{"formula": "a-HfO2-ZrO2-SiO2-BaO (molar ratio 35:32:17:16)", "xc": "r2SCAN with HSE06's shift", "remark": "a learned potential made the glass", "computed Tauc gap [eV]": 5.57, "refractive index at 633 nm": 1.938}
{"formula": "a-SnO2-In2O3-SiO2 (molar ratio 71.8:10.5:17.7)", "xc": "r2SCAN with HSE06's shift", "remark": "a learned potential made the glass", "computed Tauc gap [eV]": 2.58, "refractive index at 633 nm": 1.968}
{"formula": "a-La2O3-Al2O3-HfO2 (molar ratio 68.2:18.7:13.1)", "xc": "r2SCAN with HSE06's shift", "remark": "a learned potential made the glass", "computed Tauc gap [eV]": 5.28, "refractive index at 633 nm": 2.011}
{"formula": "a-ZrO2-HfO2-GeO2 (37 mol% HfO2 and 22 mol% GeO2, balance ZrO2)", "xc": "r2SCAN with HSE06's shift", "remark": "a learned potential made the glass", "computed Tauc gap [eV]": 5.30, "refractive index at 633 nm": 2.068}
{"formula": "amorphous Si89Al11 oxynitride with 39% N", "xc": "r2SCAN with HSE06's shift", "remark": "a learned potential made the glass", "computed Tauc gap [eV]": 5.35, "refractive index at 633 nm": 1.715}
{"formula": "a-SiO2-B2O3 (molar ratio 96.9:3.1)", "xc": "r2SCAN with HSE06's shift", "remark": "a learned potential made the glass", "computed Tauc gap [eV]": 8.22, "refractive index at 633 nm": 1.462}
{"formula": "a-Si0.59Sr0.33Ca0.08O0.65N0.63", "xc": "r2SCAN with HSE06's shift", "remark": "a learned potential made the glass", "computed Tauc gap [eV]": 4.56, "refractive index at 633 nm": 1.831}
{"formula": "amorphous Si63Al23Ca14 oxynitride with 17% N", "xc": "r2SCAN with HSE06's shift", "remark": "a learned potential made the glass", "computed Tauc gap [eV]": 5.85, "refractive index at 633 nm": 1.656}
{"formula": "amorphous Sb48Ge17Te35", "xc": "r2SCAN with HSE06's shift", "remark": "a learned potential made the glass; this method failed a lab check: Tauc gap, between like materials", "computed Tauc gap [eV]": 0.253}
{"formula": "amorphous Ge24As18Te58", "xc": "r2SCAN with HSE06's shift", "remark": "a learned potential made the glass; this method failed a lab check: Tauc gap, between like materials", "computed Tauc gap [eV]": 0.696}
{"formula": "a-Al0.54Si0.46O1.28N0.3", "xc": "r2SCAN with HSE06's shift", "remark": "a learned potential made the glass", "computed Tauc gap [eV]": 5.54, "refractive index at 633 nm": 1.676}
{"formula": "a-HfO2-BaO-Al2O3 (molar ratio 56.5:34.8:8.7)", "xc": "r2SCAN with HSE06's shift", "remark": "a learned potential made the glass", "computed Tauc gap [eV]": 5.56, "refractive index at 633 nm": 1.896}
{"formula": "a-Ta2O5-SiO2-HfO2 (molar ratio 35.1:37.8:27)", "xc": "r2SCAN with HSE06's shift", "remark": "a learned potential made the glass", "computed Tauc gap [eV]": 5.07, "refractive index at 633 nm": 1.918}
{"formula": "a-HfO2-SiO2-Al2O3 (molar ratio 59.7:35.6:4.7)", "xc": "r2SCAN with HSE06's shift", "remark": "a learned potential made the glass", "computed Tauc gap [eV]": 5.75, "refractive index at 633 nm": 1.846}
{"formula": "a-La2O3-Ta2O5-HfO2-Al2O3 (molar ratio 41.2:28.9:24.6:5.3)", "xc": "r2SCAN with HSE06's shift", "remark": "a learned potential made the glass", "computed Tauc gap [eV]": 5.22, "refractive index at 633 nm": 2.048}
{"formula": "a-HfO2-Al2O3-ZrO2-La2O3 (molar ratio 68.2:9.1:18.2:4.5)", "xc": "r2SCAN with HSE06's shift", "remark": "a learned potential made the glass", "computed Tauc gap [eV]": 5.42, "refractive index at 633 nm": 2.063}
{"formula": "a-Ta2O5-La2O3 (molar ratio 70:30)", "xc": "r2SCAN with HSE06's shift", "remark": "a learned potential made the glass", "computed Tauc gap [eV]": 4.89, "refractive index at 633 nm": 2.092}
{"formula": "a-HfO2-SiO2-Al2O3 (molar ratio 67.7:26.5:5.8)", "xc": "r2SCAN with HSE06's shift", "remark": "a learned potential made the glass", "computed Tauc gap [eV]": 5.82, "refractive index at 633 nm": 1.913}